Relaxed structures from a DFT study of interstitial O near the interface of SiO2 on the polar faces of Al0.25Ga0.75N

They can include metastable forms and reference structures, such as a clean host or a free molecule. Learned potentials proposed many of the starting structures, and made any amorphous part.

A periodic cell (Al20Ga59H6N75O74Si33), relaxed in r2SCAN:
267
Lattice="11.4786 0 0 -0.4415 11.4701 0 0.8757 -0.6175 24.9292" pbc="T T T"
N 8.497 7.167 0.489
N 2.271 8.821 0.479
N 4.617 11.05 0.608
N 9.396 4.141 0.697
N 0.147 6.425 0.743
N 5.42 7.919 0.709
N 6.235 4.885 0.757
N 3.278 5.7 0.753
N 7.787 10.305 0.849
N 1.895 0.419 0.86
N 10.371 1.12 0.939
N 7.222 1.888 0.875
N 1.029 3.385 0.859
N 10.759 9.565 0.861
N 4.132 2.682 0.96
Ga 10.292 7.709 1.244
Ga 4.088 9.285 1.228
Ga 3.749 0.84 1.335
Ga 8.027 5.398 1.258
Ga 1.905 7.01 1.298
Ga 7.22 8.5 1.317
Al 1.05 10.074 1.312
Ga 6.796 0.069 1.359
Ga 9.009 2.379 1.415
Ga 2.782 3.955 1.447
Ga 11.144 4.68 1.36
Al 5.011 6.16 1.391
Al 9.483 10.846 1.449
Al 0.593 1.646 1.46
Ga 5.909 3.159 1.504
N 8.037 5.446 3.248
N 10.276 7.72 3.224
N 4.105 9.22 3.231
N 1.104 9.987 3.218
N 6.778 0.08 3.309
N 3.73 0.85 3.301
N 0.63 1.638 3.325
N 11.17 4.681 3.302
N 5.006 6.212 3.29
N 1.971 7.009 3.278
N 7.162 8.478 3.266
N 9.446 10.791 3.32
N 8.976 2.399 3.358
N 5.912 3.2 3.418
N 2.808 3.989 3.377
Ga 1.952 0.33 3.893
Ga 10.328 1.12 3.937
Ga 9.391 4.205 3.933
Al 6.322 4.972 3.926
Al 3.263 5.743 3.919
Ga 0.161 6.476 3.885
Ga 8.517 7.218 3.901
Al 5.426 7.982 3.872
Al 2.384 8.758 3.895
Ga 10.783 9.499 3.874
Ga 7.665 10.267 3.924
Ga 4.578 11.013 3.926
Ga 7.212 1.867 3.973
Ga 4.127 2.65 3.957
Ga 1.031 3.428 3.958
N 1.945 0.342 5.835
N 6.333 4.974 5.822
N 3.239 5.757 5.82
N 5.421 8.026 5.784
N 2.411 8.74 5.82
N 10.784 9.514 5.82
N 10.328 1.112 5.871
N 7.199 1.837 5.909
N 4.122 2.649 5.895
N 1 3.443 5.888
N 9.448 4.214 5.879
N 0.192 6.451 5.859
N 8.531 7.246 5.854
N 7.631 10.308 5.881
N 4.606 11.006 5.891
Al 1.934 6.984 6.427
Al 6.773 0.086 6.487
Ga 3.708 0.84 6.484
Ga 0.623 1.623 6.482
Ga 8.99 2.398 6.46
Ga 5.907 3.187 6.491
Ga 2.787 3.96 6.461
Al 11.189 4.697 6.46
Ga 8.088 5.463 6.521
Ga 5.018 6.247 6.507
Ga 10.311 7.744 6.463
Ga 7.182 8.505 6.501
Al 4.149 9.254 6.459
Ga 1.064 10.032 6.464
Ga 9.44 10.781 6.454
N 11.194 4.672 8.345
N 1.942 6.965 8.327
N 6.773 0.107 8.381
N 3.684 0.888 8.438
N 0.663 1.581 8.424
N 8.992 2.388 8.379
N 5.879 3.23 8.445
N 2.82 3.925 8.394
N 10.291 7.776 8.409
N 4.19 9.232 8.373
N 1.081 10.097 8.429
N 9.454 10.771 8.39
N 8.049 5.446 8.472
N 5.072 6.249 8.502
N 7.145 8.482 8.465
Al 4.127 2.681 8.937
Ga 0.132 6.469 8.946
Ga 2.393 8.761 8.925
Ga 10.323 1.105 8.979
Ga 7.223 1.909 9.019
Ga 1.043 3.397 9.042
Ga 9.43 4.168 9.026
Ga 3.285 5.689 9.037
Ga 7.673 10.283 9.001
Ga 4.574 11.044 9.027
Al 1.969 0.373 9.053
Al 6.334 4.956 9.132
Ga 8.531 7.244 9.101
Ga 10.792 9.54 9.08
Al 5.435 8.009 9.157
N 4.097 2.737 10.771
N 10.32 1.124 10.883
N 9.45 4.107 10.94
N 0.169 6.498 10.867
N 2.378 8.69 10.863
N 7.713 10.293 10.917
N 2.006 0.396 11.004
N 7.274 1.916 10.966
N 1.007 3.319 10.987
N 3.218 5.728 11.024
N 8.557 7.248 11.037
N 4.549 11.027 11.015
N 6.335 4.94 11.09
N 10.846 9.583 11.079
Al 1.889 6.958 11.201
N 5.36 8.079 11.155
Ga 6.811 0.116 11.515
Ga 3.821 1.009 11.493
Ga 11.216 4.684 11.526
Ga 9.452 10.835 11.536
Al 0.568 1.551 11.567
Al 9.035 2.369 11.557
Ga 5.841 3.092 11.553
Ga 1.196 10.057 11.576
Ga 2.765 3.898 11.656
Ga 8.179 5.417 11.657
Ga 10.345 7.745 11.747
Ga 7.241 8.539 11.678
Al 3.962 9.342 11.662
Ga 4.991 6.212 11.807
O 5.122 1.986 12.992
O 2.701 9.766 13.109
O 11.734 0.992 13.193
H 2.813 3.794 13.174
O 6.971 -0.108 13.28
O 9.299 2.118 13.251
O 11.42 5.189 13.256
H 10.55 7.866 13.261
O 8.721 5.323 13.372
O 7.593 8.89 13.443
O 5.001 5.974 13.631
O 9.131 11.033 13.726
Si 10.311 1.094 13.964
Si 7.559 10.386 14.02
Si 10.11 5.272 14.181
O 3.289 7.662 14.537
Si 5.255 2.295 14.594
O 6.436 3.426 14.738
Si 3.046 9.248 14.659
O 4.458 9.983 14.884
Si 4.145 6.332 14.952
O 3.773 2.711 15.088
O 10.162 3.989 15.153
O 10.13 6.548 15.213
O 3.011 5.211 15.29
O 5.674 1.02 15.468
O 10.627 1.472 15.505
O 6.982 10.465 15.54
O 1.176 3.226 15.614
Si 2.715 3.701 15.802
O 1.954 9.485 15.823
Si 5.435 10.924 15.761
O 7.755 5.615 15.88
Si 11.09 2.98 15.972
Si 7.138 4.096 16.052
O 5.022 6.601 16.328
Si 8.944 6.694 16.286
O 8.656 8.301 16.483
O 10.983 9.611 16.607
O 8.159 3.053 16.758
O 5.899 4.269 17.088
Si 1.019 9.348 17.157
Si 9.524 9.41 17.309
O 4.93 10.696 17.272
O 2.992 3.62 17.376
O 10.677 3.189 17.533
Si 5.515 5.738 17.649
O 8.713 10.799 17.564
O 9.402 6.23 17.769
O 1.111 7.912 17.952
Si 9.137 3.043 18.068
O 1.49 10.503 18.203
O 6.828 6.249 18.5
Si 5.453 0.004 18.668
Si 3.019 4.527 18.694
O 4.277 5.561 18.668
O 4.644 1.403 18.802
O 1.657 5.401 18.753
O 9.906 8.926 18.811
Si 8.591 0.123 18.883
O 9.095 1.645 18.855
Si 8.354 5.808 18.934
O 6.999 0.188 18.993
O 8.59 4.202 19.079
Si 1.269 6.894 19.23
O 4.377 9.177 19.828
O 4.163 10.622 19.782
Si 1.329 10.937 19.768
O 3.176 3.446 19.878
Si 3.673 1.915 20.022
O 2.372 0.935 20.059
Si 9.99 9.862 20.146
O 11.225 10.902 20.122
O 11.431 6.754 20.176
O 2.507 7.357 20.167
O 8.676 10.798 20.198
O 8.769 6.561 20.299
Si 3.106 8.706 20.798
O 1.948 9.824 20.763
Si 10.11 7.12 21.026
O 10.074 8.725 21.281
O 4.564 1.916 21.365
O 5.788 -0.302 22.138
O 3.564 8.436 22.322
O 10.065 6.442 22.529
Si 5.306 1.158 22.567
O 6.124 8.614 23.186
O 5.293 4.074 23.302
O 11.464 4.274 23.296
O 6.517 1.904 23.36
O 10.193 1.901 23.392
O 8.774 4.095 23.398
O 2.727 4.743 23.359
O 7.398 6.231 23.414
O 1.394 7.36 23.366
O 1.537 0.882 23.509
O 8.214 -0.581 23.581
O 4.722 6.537 23.569
O 8.733 8.315 23.558
Si 2.614 8.359 23.635
O 10.35 10.329 23.621
Ga 6.027 10.351 23.564
O 4.104 0.758 23.671
Ga 7.011 3.693 23.736
Ga 1.153 5.577 23.713
Si 8.954 6.727 23.675
O 2.058 9.896 23.653
Si 10.2 3.446 23.808
Ga 11.276 0.577 23.887
Si 4.189 5.04 23.882
Si 6.155 7.213 23.862
Si 2.74 -0.02 24.024
Si 8.876 9.837 24.003
H 8.057 1.246 24.778
H 1.933 2.761 24.763
H 11.575 9.033 24.768
H 5.073 2.107 24.874

A periodic cell (Al20Ga59H6N75O74Si33), relaxed in r2SCAN:
267
Lattice="11.4786 0 0 -0.4415 11.4701 0 0.8757 -0.6175 24.9292" pbc="T T T"
N 2.316 8.861 0.434
N 8.515 7.167 0.517
N 4.648 11.076 0.596
N 9.433 4.159 0.712
N 3.309 5.734 0.746
N 0.181 6.46 0.717
N 5.436 7.942 0.695
N 1.932 0.439 0.846
N 6.271 4.908 0.79
N 10.784 9.58 0.847
N 10.392 1.129 0.94
N 7.255 1.908 0.894
N 1.057 3.411 0.86
N 7.814 10.325 0.857
N 4.153 2.708 0.979
Ga 10.316 7.726 1.243
Ga 4.11 9.312 1.221
Ga 3.775 0.86 1.339
Ga 8.063 5.407 1.291
Ga 1.937 7.054 1.276
Ga 7.241 8.517 1.317
Al 1.082 10.091 1.278
Ga 6.824 0.089 1.362
Al 0.62 1.664 1.442
Ga 9.041 2.394 1.426
Ga 2.805 3.987 1.448
Ga 11.181 4.712 1.355
Al 5.038 6.185 1.398
Ga 5.935 3.172 1.517
Al 9.509 10.859 1.456
N 10.294 7.734 3.221
N 4.124 9.238 3.225
N 1.123 10.001 3.198
N 6.796 0.094 3.312
N 3.749 0.864 3.302
N 0.648 1.653 3.314
N 11.191 4.702 3.299
N 8.058 5.457 3.27
N 5.024 6.23 3.295
N 1.99 7.03 3.265
N 7.178 8.492 3.267
N 9.466 10.802 3.325
N 8.998 2.413 3.368
N 5.93 3.214 3.43
N 2.826 4.01 3.378
Ga 1.967 0.342 3.885
Ga 10.35 1.132 3.939
Ga 9.415 4.217 3.942
Al 6.338 4.986 3.935
Al 3.278 5.763 3.919
Ga 0.182 6.494 3.884
Ga 8.535 7.234 3.905
Al 5.442 8 3.875
Al 2.4 8.776 3.888
Ga 10.806 9.512 3.871
Ga 7.681 10.28 3.927
Ga 4.595 11.029 3.928
Ga 7.231 1.88 3.978
Ga 4.142 2.666 3.959
Ga 1.048 3.442 3.954
N 1.952 0.35 5.828
N 6.34 4.983 5.829
N 3.245 5.768 5.82
N 5.429 8.038 5.786
N 2.418 8.751 5.815
N 10.793 9.521 5.819
N 10.337 1.12 5.874
N 7.207 1.845 5.913
N 4.128 2.659 5.896
N 1.007 3.451 5.885
N 9.459 4.222 5.886
N 0.2 6.46 5.858
N 8.54 7.257 5.858
N 7.639 10.318 5.884
N 4.614 11.017 5.893
Al 1.939 6.994 6.426
Al 6.78 0.095 6.493
Ga 3.713 0.849 6.485
Ga 0.632 1.631 6.483
Ga 8.996 2.404 6.465
Ga 5.913 3.194 6.494
Ga 2.793 3.969 6.46
Al 11.199 4.705 6.463
Ga 8.096 5.473 6.523
Ga 5.024 6.257 6.507
Ga 10.32 7.753 6.468
Ga 7.191 8.516 6.504
Al 4.155 9.265 6.458
Ga 1.072 10.043 6.464
Ga 9.448 10.788 6.457
N 11.196 4.674 8.348
N 1.937 6.969 8.326
N 6.772 0.112 8.389
N 3.681 0.892 8.438
N 0.661 1.583 8.425
N 8.986 2.389 8.384
N 5.875 3.23 8.446
N 2.818 3.925 8.395
N 10.291 7.778 8.416
N 4.188 9.238 8.371
N 1.079 10.103 8.43
N 9.45 10.772 8.395
N 8.049 5.452 8.475
N 5.07 6.252 8.5
N 7.145 8.488 8.469
Al 4.125 2.682 8.942
Ga 2.39 8.765 8.921
Ga 10.32 1.108 8.979
Ga 7.216 1.914 9.031
Ga 1.041 3.395 9.048
Ga 9.428 4.17 9.024
Ga 3.281 5.691 9.03
Ga 0.13 6.47 8.951
Ga 7.669 10.288 9.011
Ga 4.569 11.05 9.033
Al 1.968 0.377 9.061
Al 6.331 4.954 9.127
Ga 8.527 7.248 9.11
Ga 10.792 9.543 9.085
Al 5.432 8.014 9.151
N 4.087 2.733 10.777
N 10.302 1.123 10.883
N 9.438 4.103 10.935
N 0.162 6.492 10.878
N 2.366 8.688 10.854
N 7.698 10.293 10.933
N 1.997 0.397 11.011
N 7.253 1.916 10.986
N 0.994 3.307 10.995
N 3.206 5.723 11.012
N 4.534 11.027 11.018
N 6.324 4.929 11.079
N 8.543 7.25 11.052
N 5.348 8.079 11.142
N 10.836 9.581 11.086
Al 1.884 6.957 11.194
Ga 6.794 0.113 11.53
Ga 3.81 1.01 11.53
Ga 11.203 4.674 11.526
Ga 9.44 10.833 11.535
Al 0.549 1.535 11.577
Al 9.021 2.37 11.564
Ga 5.817 3.086 11.572
Ga 8.161 5.41 11.649
Al 3.949 9.337 11.644
Ga 1.188 10.058 11.591
Ga 2.753 3.895 11.655
Ga 7.221 8.54 11.694
Ga 4.982 6.208 11.772
Ga 10.338 7.743 11.752
O 5.017 1.948 13.023
O 2.642 9.779 13.089
O 11.686 0.912 13.182
H 2.797 3.796 13.175
O 6.907 -0.072 13.304
O 9.296 2.112 13.255
O 11.373 5.135 13.268
H 10.536 7.858 13.268
O 8.67 5.253 13.368
O 7.484 8.906 13.471
O 5.007 5.946 13.584
O 9.046 11.022 13.785
Si 10.272 1.056 13.973
Si 7.456 10.399 14.062
Si 10.057 5.224 14.18
O 3.304 7.665 14.448
Si 5.147 2.249 14.633
Si 2.954 9.226 14.632
O 6.339 3.373 14.747
Si 4.155 6.338 14.891
O 4.307 10.017 14.955
O 3.687 2.717 15.149
O 10.104 3.977 15.201
O 2.999 5.242 15.242
O 10.064 6.531 15.176
O 10.618 1.447 15.502
O 5.542 0.997 15.558
O 6.842 10.452 15.576
O 1.117 3.264 15.652
O 1.78 9.357 15.734
Si 2.652 3.764 15.817
O 7.719 5.53 15.868
Si 5.299 10.901 15.873
Si 11.039 2.954 15.997
Si 7.07 4.029 16.047
O 5.078 6.627 16.23
Si 8.894 6.618 16.27
O 8.509 8.199 16.486
O 10.816 9.509 16.611
O 8.07 2.952 16.723
O 5.857 4.282 17.105
Si 0.869 9.214 17.082
Si 9.361 9.307 17.321
O 2.892 3.806 17.393
O 4.799 10.597 17.371
O 10.581 3.077 17.556
Si 5.568 5.809 17.58
O 8.559 10.695 17.599
O 9.425 6.138 17.728
O 0.982 7.773 17.855
Si 9.028 2.934 18.046
O 1.362 10.361 18.129
O 6.887 6.275 18.45
O 4.312 5.779 18.583
Si 3.15 4.655 18.719
O 8.897 1.547 18.841
O 9.708 8.791 18.82
Si 5.327 -0.441 18.926
Si 8.434 0.015 18.924
Si 8.38 5.734 18.901
O 8.499 4.119 19.029
O 6.855 -0.018 19.131
O 1.813 5.489 19.086
O 4.411 0.877 19.208
Si 1.323 7.016 19.278
O 1.738 1.129 19.494
Si 1.137 10.957 19.62
O 3.656 3.534 19.747
O 4.462 9.719 19.799
O 2.519 7.859 19.961
O 11.135 10.638 20.126
Si 3.838 2.015 20.224
Si 9.825 9.722 20.151
O 8.588 10.74 20.236
O 8.856 6.386 20.295
O 11.516 6.878 20.273
Si 3.232 9.123 20.676
O 2.145 10.33 20.707
O 2.352 1.521 20.789
Si 10.119 7.054 21.059
O 9.877 8.633 21.316
O 4.84 2.138 21.468
O 5.843 -0.222 22.137
O 3.617 8.648 22.186
Si 5.413 1.23 22.648
O 10.097 6.42 22.575
O 6.148 8.632 23.154
O 5.371 4.141 23.325
O 11.525 4.278 23.312
O 1.547 7.351 23.26
O 10.208 1.926 23.405
O 8.831 4.156 23.429
O 2.778 4.721 23.351
O 7.402 6.237 23.416
O 6.6 1.934 23.501
O 4.705 6.596 23.535
Si 2.708 8.414 23.531
O 4.128 0.81 23.647
O 1.548 0.919 23.562
O 8.748 8.296 23.619
O 2.081 9.929 23.629
O 10.371 10.331 23.605
Ga 6.059 10.364 23.551
O 7.805 10.884 23.572
Ga 1.217 5.596 23.692
Si 8.968 6.702 23.706
Si 10.249 3.47 23.826
Ga 7.073 3.751 23.784
Si 6.164 7.237 23.848
Ga 11.284 0.585 23.888
Si 4.227 5.073 23.877
Si 2.771 0.013 24.011
Si 8.904 9.833 24.01
H 8.075 1.28 24.798
H 1.96 2.788 24.763
H 11.592 9.055 24.755
H 5.106 2.142 24.896

A periodic cell (Al20Ga59H6N75O74Si33), relaxed in r2SCAN:
267
Lattice="11.4786 0 0 -0.4415 11.4701 0 0.8757 -0.6175 24.9292" pbc="T T T"
N 2.286 8.832 0.444
N 8.49 7.17 0.483
N 4.612 11.062 0.578
N 9.398 4.149 0.686
N 6.236 4.886 0.746
N 3.286 5.709 0.734
N 0.153 6.437 0.714
N 5.417 7.926 0.691
N 1.881 0.411 0.844
N 1.03 3.388 0.848
N 10.753 9.562 0.839
N 7.776 10.319 0.833
N 10.368 1.126 0.925
N 7.22 1.896 0.862
N 4.13 2.687 0.947
Ga 10.288 7.709 1.231
Ga 4.088 9.296 1.211
Ga 6.784 0.078 1.344
Ga 3.739 0.842 1.313
Ga 11.149 4.69 1.344
Ga 8.026 5.401 1.252
Ga 1.913 7.025 1.274
Ga 7.216 8.509 1.304
Al 1.049 10.064 1.283
Al 0.591 1.647 1.449
Ga 9.009 2.385 1.405
Ga 2.782 3.964 1.432
Al 5.015 6.166 1.379
Al 9.478 10.849 1.43
Ga 5.906 3.163 1.498
N 8.035 5.446 3.243
N 10.274 7.719 3.212
N 4.106 9.223 3.218
N 1.102 9.983 3.199
N 6.773 0.084 3.297
N 3.725 0.851 3.285
N 0.628 1.639 3.315
N 8.974 2.401 3.349
N 11.17 4.684 3.289
N 5.007 6.214 3.281
N 1.972 7.011 3.261
N 7.16 8.481 3.255
N 9.444 10.791 3.305
N 5.909 3.201 3.411
N 2.808 3.992 3.365
Ga 1.949 0.326 3.881
Ga 10.326 1.12 3.928
Ga 4.123 2.65 3.948
Ga 1.031 3.429 3.949
Ga 9.391 4.206 3.927
Al 6.32 4.972 3.922
Al 3.263 5.745 3.91
Ga 0.163 6.478 3.876
Ga 8.515 7.219 3.893
Al 5.424 7.985 3.864
Al 2.383 8.759 3.883
Ga 10.782 9.499 3.862
Ga 7.661 10.271 3.914
Ga 4.574 11.017 3.917
Ga 7.21 1.869 3.968
N 1.943 0.339 5.826
N 6.329 4.969 5.819
N 3.237 5.753 5.815
N 8.528 7.242 5.849
N 5.419 8.024 5.779
N 2.409 8.737 5.811
N 10.781 9.51 5.812
N 10.325 1.111 5.864
N 7.195 1.836 5.905
N 4.12 2.646 5.888
N 1 3.441 5.882
N 9.446 4.211 5.876
N 0.19 6.448 5.851
N 7.627 10.307 5.874
N 4.603 11.006 5.886
Al 1.932 6.98 6.423
Ga 9.437 10.779 6.448
Al 6.77 0.085 6.486
Ga 3.705 0.839 6.483
Ga 0.621 1.62 6.477
Ga 8.986 2.394 6.46
Ga 5.902 3.184 6.494
Ga 2.787 3.955 6.461
Al 11.188 4.694 6.456
Ga 8.084 5.459 6.52
Ga 5.016 6.244 6.506
Ga 10.309 7.74 6.46
Ga 7.181 8.503 6.497
Al 4.147 9.252 6.453
Ga 1.062 10.029 6.458
N 11.192 4.665 8.342
N 1.938 6.958 8.327
N 6.769 0.105 8.383
N 3.682 0.884 8.439
N 0.66 1.575 8.423
N 8.986 2.38 8.382
N 2.822 3.914 8.399
N 10.288 7.767 8.409
N 4.188 9.228 8.369
N 1.078 10.092 8.426
N 9.451 10.766 8.385
N 5.873 3.223 8.452
N 8.042 5.437 8.475
N 5.07 6.242 8.505
N 7.144 8.476 8.464
Ga 0.129 6.46 8.948
Ga 2.391 8.755 8.921
Ga 10.32 1.1 8.982
Ga 7.216 1.907 9.033
Al 4.126 2.671 8.957
Ga 1.042 3.391 9.043
Ga 9.426 4.162 9.024
Ga 3.283 5.681 9.039
Ga 7.67 10.279 8.998
Ga 4.569 11.04 9.032
Al 1.969 0.368 9.054
Al 6.328 4.945 9.146
Ga 8.527 7.233 9.106
Ga 10.787 9.533 9.075
Al 5.432 8.003 9.154
N 4.099 2.72 10.798
N 10.317 1.117 10.888
N 9.445 4.099 10.935
N 0.167 6.484 10.874
N 2.376 8.683 10.861
N 7.711 10.285 10.914
N 2.006 0.387 11.007
N 7.265 1.911 10.988
N 1.008 3.311 10.989
N 3.214 5.717 11.027
N 8.553 7.229 11.048
N 4.546 11.019 11.02
N 6.323 4.923 11.115
N 10.839 9.572 11.076
Al 1.887 6.95 11.198
N 5.358 8.072 11.151
Ga 6.808 0.102 11.517
Ga 3.82 0.994 11.538
Ga 11.209 4.669 11.53
Ga 9.449 10.828 11.54
Al 0.569 1.545 11.567
Al 9.034 2.366 11.567
Ga 5.827 3.069 11.604
Ga 1.19 10.047 11.563
Ga 2.761 3.888 11.671
Ga 8.173 5.397 11.674
Ga 10.344 7.735 11.749
Ga 7.237 8.53 11.674
Al 3.961 9.333 11.665
Ga 4.981 6.21 11.815
O 5.054 1.93 13.063
O 2.724 9.747 13.113
O 11.75 0.999 13.199
H 2.817 3.783 13.192
O 6.98 -0.085 13.287
O 9.324 2.139 13.261
O 11.388 5.126 13.274
H 10.555 7.847 13.262
O 8.693 5.216 13.393
O 7.597 8.9 13.433
O 4.953 6.04 13.645
O 9.14 11.04 13.704
Si 10.326 1.098 13.964
Si 7.566 10.396 14.009
Si 10.085 5.216 14.206
O 3.182 7.651 14.636
Si 5.193 2.197 14.685
Si 3.031 9.255 14.679
O 6.351 3.362 14.799
O 4.479 9.921 14.9
Si 4.101 6.343 14.982
O 3.725 2.641 15.21
O 10.082 6.543 15.177
O 10.177 3.998 15.259
O 3.02 5.168 15.313
O 10.625 1.449 15.512
O 7.016 10.454 15.536
O 5.6 0.913 15.582
O 1.161 3.206 15.78
O 1.932 9.616 15.81
Si 5.455 10.815 15.834
Si 2.708 3.689 15.906
O 7.722 5.608 15.883
Si 11.062 2.936 16.06
Si 7.08 4.094 16.067
O 5.01 6.633 16.336
Si 8.932 6.676 16.288
O 8.672 8.285 16.532
O 10.938 9.729 16.604
O 8.101 3.045 16.748
O 5.873 4.312 17.132
Si 0.985 9.499 17.141
Si 9.513 9.426 17.341
O 5.076 10.333 17.326
O 3.011 3.725 17.48
O 10.576 3.033 17.617
O 8.644 10.771 17.632
Si 5.536 5.804 17.664
O 9.427 6.178 17.75
O 1.065 8.055 17.913
Si 9.011 2.984 18.096
O 1.452 10.654 18.192
O 6.87 6.308 18.488
O 4.327 5.687 18.724
O 4.46 1.628 18.813
Si 3.039 4.697 18.753
O 1.713 5.612 18.754
O 9.952 8.963 18.838
O 8.762 1.61 18.887
Si 8.377 5.801 18.928
Si 5.092 10.622 18.907
Si 8.518 0.031 18.983
O 8.528 4.189 19.086
O 6.963 -0.246 19.243
Si 1.3 7.099 19.22
O 4.348 0.229 19.277
Si 1.829 -0.341 19.76
O 4.602 9.342 19.777
O 2.14 1.227 20.043
O 3.142 3.685 20.005
Si 3.507 2.116 20.113
O 2.535 7.709 20.058
O 11.503 6.865 20.208
Si 10.068 9.87 20.193
O 11.352 10.827 20.242
O 8.836 6.544 20.283
O 8.807 10.863 20.277
Si 3.313 8.962 20.712
O 2.308 10.222 20.73
Si 10.146 7.134 21.04
O 10.061 8.727 21.319
O 4.408 1.979 21.439
O 5.746 -0.269 22.064
O 3.646 8.562 22.25
Si 5.247 1.178 22.546
O 10.081 6.447 22.539
O 6.138 8.636 23.169
O 6.47 1.915 23.331
O 5.329 4.14 23.262
O 11.473 4.277 23.283
O 1.508 7.325 23.267
O 10.191 1.911 23.38
O 8.776 4.102 23.385
O 2.744 4.707 23.353
O 7.393 6.247 23.395
O 1.536 0.876 23.487
O 4.693 6.58 23.548
Ga 6.002 10.382 23.508
O 8.194 -0.572 23.55
O 8.731 8.321 23.558
Si 2.682 8.369 23.555
O 2.04 9.876 23.627
O 10.331 10.343 23.611
O 4.108 0.713 23.685
Ga 7.016 3.695 23.722
Ga 1.179 5.573 23.686
Si 8.951 6.733 23.669
Si 10.204 3.456 23.797
Si 6.149 7.231 23.842
Ga 11.274 0.586 23.872
Si 4.199 5.059 23.862
Si 2.724 -0.043 24.009
Si 8.857 9.85 23.987
H 11.572 9.032 24.747
H 8.059 1.252 24.765
H 1.936 2.765 24.752
H 5.083 2.109 24.861
